Task: estimate the r2SCAN meta-GGA result for an O atom (bonded to 2 In and 2 Ga; 2.11 Å from the defect) at an O vacancy holding two H (charge 0; as two H on metals; the missing O was bonded to 3 Ga; nearest metals Ga at 1.6 Å, Ga at 2.1 Å, Ga at 2.8 Å, Ga at 2.9 Å and Zn at 3.3 Å) in InGaZnO4 quenched into the amorphous state at 3 K ps⁻¹ (remark: not checked against measurements; a learned potential made the glass; includes a lasting rearrangement of the glass; with the core hole its sign may differ).
Answer: initial-state O 1s binding-energy shift (relative to its element's mean in the defect-free film) -0.26 eV and initial-state O 1s binding-energy shift (relative to the same atom without the defect) 0.22 eV

Task: estimate the PBEsol ΔSCF on r2SCAN+rVV10 geometries result for a Cl atom (bonded to Al) of intact adsorbed AlCl3 on (101) surface of α-cristobalite SiO2 with a single-silanol density of 4.9 nm⁻² (coverage 0.61 per nm²) (remark: not checked against measurements).
Answer: core-level Cl 2p3/2 binding-energy shift (relative to Cl bonded to Al in gaseous AlCl3) -1.68 eV